DFT results

With HSE06 ΔSCF on r2SCAN+rVV10 geometries, we obtain for an F atom (bonded to H, and to Ti of the surface; donating an H bond to O) of intact adsorbed HF on bare anatase TiO2(101) (coverage 0.86 per nm²) (remark: not checked against measurements) a F 1s core-electron binding energy shift (ΔCEBE) relative to F bound to H in an isolated HF molecule of -1.74 eV.
Calculations on F on O's site next to Si on La's site in hexagonal La2O3 (P-3m1) (charge 0, on the O site with 4 La at 2.37 to 2.45 Å, atom: F with 3 La at 2.46 to 2.50 Å and 3 O at 2.80 to 3.08 Å, part of the defect) with PBEsol ΔSCF on r2SCAN geometries (remark: such values missed their lab check, which had only other elements) yield a F 1s core-level binding energy shift relative to substitutional F on the O site in charge state +1 of -0.61 eV.
Calculations on an F atom (in F2N; bonded to N; F-N 1.39 Å) of reacted NF3 (split into F2N (on N) and F (on Hf)) on aminated (001) surface of monoclinic HfO2 with 3.8 bridging NH2 and 3.8 bridging OH groups per nm² (adsorbed at a surface density of 0.95 × 10¹⁴ per cm²) with PBEsol ΔSCF on r2SCAN+rVV10 geometries (remark: not checked against measurements; the surface is metastable, as it has a lower form; other products may be lower; less sure, as electrons probably drifted into a level that the hole pulls down) yield a F 1s core-electron binding energy shift (ΔCEBE) relative to F bound to N in an isolated NF3 molecule of -2.58 eV.
With PBEsol ΔSCF on r2SCAN+rVV10 geometries, we obtain for an F atom (bonded to B, and to Mg of the surface; one of 2 alike) of intact adsorbed BF3 on bare, unpassivated (100) MgO (adsorbed at a surface density of 0.71 × 10¹⁴ per cm²) (remark: not checked against measurements) a F 1s core-electron binding energy shift (ΔCEBE) relative to F bound to B in an isolated BF3 molecule of -3.79 eV.
Calculations on an F atom (bonded to C of the surface) of reacted ClF3 (split into ClF (with no bond to the surface), CH3F (with CH3 from the slab, with no bond to the surface) and F (on Si)) on amorphous SiO2 with a surface Si-CH3 density of 4.1 nm⁻² (adsorbed at a surface density of 0.69 × 10¹⁴ per cm²) with HSE06 ΔSCF on r2SCAN+rVV10 geometries (remark: not checked against measurements; one small patch, and a learned potential made the glass; other products may be lower) yield a F 1s chemical shift referenced to gas-phase ClF3, mean of 3 F bonded to Cl of -1.97 eV.
Calculations on an F atom (bonded to Ge of the surface) of reacted NF3 (split into FN (on Ge and Si), F (on Si) and F (on Ge)) on Si0.5Ge0.5(100)-(2×1), with one Cl on each dimer atom (coverage 0.82 per nm²) with HSE06 ΔSCF on r2SCAN+rVV10 geometries (remark: not checked against measurements; one random arrangement of the alloy; other products may be lower) yield a F 1s core-electron binding energy shift (ΔCEBE) relative to F bound to N in an isolated NF3 molecule of -4.91 eV.
With PBEsol ΔSCF on r2SCAN+rVV10 geometries, we obtain for an F atom (in C5HF6O2; bonded to C; F-C 1.34 Å; one of 3 alike) of reacted hexafluoroacetylacetone (enol) (split into C5HF6O2 (on Ga and N) and H (on N)) on bare, unpassivated (10-10) GaN (adsorbed at a surface density of 1.01 × 10¹⁴ per cm²) (remark: not checked against measurements; other products may be lower) a core-level F 1s binding-energy shift (relative to F bonded to C in gaseous Hhfac, F-C 1.35 Å) of -1.94 eV.
Calculations on an F atom (bonded to Ti of the surface) of reacted SiMe3F (split into C3H9Si (on Si and Ti) and F (on Ti)) on clean C54-TiSi2(001) slab (adsorbed at a surface density of 0.64 × 10¹⁴ per cm²) with RPBE ΔSCF on r2SCAN+rVV10 geometries (remark: not checked against measurements; the thin slab distorts; the surface is metastable, as it has a lower form; other products may be lower) yield a core-level F 1s binding-energy shift (relative to F bonded to Si in gaseous SiMe3F, after adding the adsorbate-free surface's work function) of -4.28 eV.